Calculated properties

crystal; space group; case; theory; remark; result
SiC; F-43m, cubic; N_C at the (110) APB, with an in-plane translation away from the ideal structure, q = +1; HSE06 on r²SCAN geometries; "not checked against measurements; the reference site may not be converged"; "E_seg at the site nearest the fault plane, negative for binding 0.736 eV; E_seg at the most stable site near the fault, negative for binding -0.059 eV"
GaN; P63mc, hexagonal; Ti substituting for Ga at a prismatic stacking fault (PSF) on (11-20), fault vector 1/2[1-101], defect charge q = +1; PBEsol on r²SCAN geometries; not checked against measurements; "E_seg at the site nearest the fault plane, negative for binding -0.107 eV; E_seg at the most stable site near the fault, negative for binding -0.100 eV"
Cu; Fm-3m, cubic; interstitial B atom at a coherent twin interface on the (111) plane; r²SCAN; not checked against measurements; ΔE_seg, most favourable site in the fault, negative values favouring segregation -0.071 eV
Mo; Im-3m, cubic; Si substituting for Mo at the unstable stacking fault for 1/2[11-1] slip on (112); r²SCAN; not checked against measurements; E_seg at the site nearest the fault plane, negative for binding -0.775 eV
GaP; F-43m, cubic; sodium interstitial at an intrinsic-type stacking fault with (111) fault plane, in the q = +1 charge state; PBEsol on rescaled r²SCAN geometries (VASP); "not checked against measurements; uncertain by about 0.005 eV from the potential step across the fault"; minimum segregation energy over sites in the planar fault, for the side of the polar fault on which the defect has the lower energy, negative if bound to the fault -0.529 eV
In in place of one Si atom 0.6 Å below the Ni-terminated δ-Ni2Si(100) surface; -; axes b < a < c, In relaxes off the site; rev-vdW-DF2; "this method missed its lab check on pure metals; run without spin, though it may be magnetic"; segregation energy E_seg with respect to the same type of site at a depth of 3.5 Å (negative if this site is favoured) -1.00 eV
Ru; Fm-3m, cubic; Zr_Ru at the (111) intrinsic stacking fault; PBEsol on rescaled r²SCAN geometries (VASP); not checked against measurements; "E_seg at the site nearest the fault plane, negative for binding 0.455 eV; E_seg at the most stable site near the fault, negative for binding -0.089 eV"
H in place of one Si atom in the top plane of the Co/Si-terminated CoSi(100) surface; -; H sits at the side of the vacancy, whose formation is included; r²SCAN+rVV10 on rescaled rev-vdW-DF2 geometries; "the same calculation in rev-vdW-DF2 missed its lab check on pure metals; the slab may have a lower magnetic state; run without spin, though it may be magnetic"; segregation energy E_seg with respect to the same type of site at a depth of 4.4 Å (negative if this site is favoured) -0.37 eV
InP; F-43m; Se on P's site at the coherent twin boundary on (111), a rotation twin, charge +1; r²SCAN (VASP); "not checked against measurements; uncertain by about 0.005 eV from the potential step across the fault"; dopant segregation energy at the site closest to the fault plane, taken from the side of the polar fault with the lower dopant energy, negative values meaning segregation is favored -0.009 eV
Rh; Fm-3m, cubic; Ir_Rh at the (111) intrinsic stacking fault; PBEsol on r²SCAN geometries; not checked against measurements; "E_seg at the site nearest the fault plane, negative for binding 0.017 eV; E_seg at the most stable site near the fault, negative for binding -0.001 eV"
Pt; Fm-3m, cubic; Cr_Pt at the (111) intrinsic stacking fault; PBEsol on r²SCAN geometries; not checked against measurements; "E_seg at the site nearest the fault plane, negative for binding 0.046 eV; E_seg at the most stable site near the fault, negative for binding -0.022 eV"
Al; Fm-3m, cubic; As solute atom at an Al lattice site, coherent TB on (111),; r²SCAN (VASP); not checked against measurements; E_seg at the site nearest the fault plane, negative for binding -0.083 eV